Task: estimate the RPBE on rescaled r²SCAN geometries result for a freestanding (101) thin film (t = 0.75 nm) of CuAl2 (space group I4/mcm) (12 atomic layers, both faces Al-terminated and cut 0.34 Å above the next Cu layer, with 4.3 O atoms/nm² adsorbed in an ordered layer on the top face, 300 K, current along [010]) (remark: not checked against measurements).
Answer: conductance per unit width in the ballistic limit (Fermi energy shifted by -0.2 eV) 4.88 G₀/nm, conductance per unit width in the ballistic limit (Fermi energy shifted by -0.1 eV) 4.53 G₀/nm, conductance per unit width in the ballistic limit (Fermi energy shifted by +0.1 eV) 4.57 G₀/nm and conductance per unit width in the ballistic limit (Fermi energy shifted by +0.2 eV) 5.23 G₀/nm

Q: What does RPBE on rescaled r²SCAN geometries give for a freestanding (100) thin film (t = 1.34 nm) of TaC (space group Fm-3m) (6 atomic layers, 300 K, current along [011]) (remark: not checked against measurements)?
A: The conductance per unit width in the ballistic limit (Fermi energy shifted by -0.2 eV) is 15.9 G₀/nm, the conductance per unit width in the ballistic limit (Fermi energy shifted by -0.1 eV) is 16.4 G₀/nm, the conductance per unit width in the ballistic limit (Fermi energy shifted by +0.1 eV) is 17.2 G₀/nm and the conductance per unit width in the ballistic limit (Fermi energy shifted by +0.2 eV) is 18.6 G₀/nm.

Q: What does PBEsol + non-self-consistent spin-orbit coupling on rescaled r²SCAN geometries give for a freestanding (111) thin film (t = 0.38 nm) of TaN (space group Fm-3m) (3 atomic layers, both faces Ta-terminated, 300 K, current along [10-1]) (remark: not checked against measurements)?
A: The ballistic conductance per unit width is 5.25 G₀/nm, the specific ballistic conductance Gb/A is 1.07 ×10¹⁵ S/m², the ballistic conductance per unit area relative to bulk is 0.682 and the electrical conductivity normalized to the bulk value for the same constant relaxation time is 0.427.

Task: estimate the DFT (r2SCAN) result for a freestanding (110) thin film (t = 4.06 nm) of ScAl (space group Pm-3m) (17 atomic layers, 300 K, current along [001]) (remark: not checked against measurements).
Answer: conductance per unit width in the ballistic limit (Fermi energy shifted by -0.2 eV) 19.5 G₀/nm, conductance per unit width in the ballistic limit (Fermi energy shifted by -0.1 eV) 19.2 G₀/nm, conductance per unit width in the ballistic limit (Fermi energy shifted by +0.1 eV) 18.9 G₀/nm and conductance per unit width in the ballistic limit (Fermi energy shifted by +0.2 eV) 19.8 G₀/nm

Task: estimate the DFT (r2SCAN) result for a freestanding (0001) thin film (t = 3.1 nm) of Pd2Al3 (space group P-3m1) (30 atomic layers, both faces Al-terminated and cut 1.02 Å above the next Pd layer, 300 K, current along [1-100]) (remark: not checked against measurements).
Answer: ballistic conductance per unit width 21.0 G₀/nm, specific ballistic conductance Gb/A 0.525 ×10¹⁵ S/m², ballistic conductance per unit area relative to bulk 0.958 and electrical conductivity normalized to the bulk value for the same constant relaxation time 0.906

Task: estimate the DFT (r2SCAN) result for a free-standing 2.88 nm thick (001) film of Al3Hf (space group I4/mmm) (D022 structure, 13 atomic layers, both faces Al-terminated, 300 K, current along [010]) (remark: not checked against measurements).
Answer: ballistic conductance per unit width 15.6 G₀/nm, specific ballistic conductance Gb/A 0.420 ×10¹⁵ S/m², ballistic conductance per unit area relative to bulk 0.806 and electrical conductivity normalized to the bulk value for the same constant relaxation time 0.654

Task: estimate the RPBE on rescaled r²SCAN geometries result for a freestanding (100) thin film (t = 0.5 nm) of AuAl2 (space group Fm-3m) (3 atomic layers, both faces Al-terminated, 300 K, current along [011]) (remark: not checked against measurements).
Answer: ballistic conductance per unit width 6.83 G₀/nm, specific ballistic conductance Gb/A 1.04 ×10¹⁵ S/m², ballistic conductance per unit area relative to bulk 1.49 and electrical conductivity normalized to the bulk value for the same constant relaxation time 1.19

Q: What does DFT (r2SCAN) give for a freestanding (010) thin film (t = 1.7 nm) of HfSi2 (space group Cmcm) (11 atomic layers, both faces Si-terminated and cut 2.10 Å above the next Hf layer, 300 K, current along [100]) (remark: not checked against measurements)?
A: The ballistic conductance per unit width is 12.1 G₀/nm, the specific ballistic conductance Gb/A is 0.552 ×10¹⁵ S/m², the ballistic conductance per unit area relative to bulk is 1.51 and the electrical conductivity normalized to the bulk value for the same constant relaxation time is 1.34.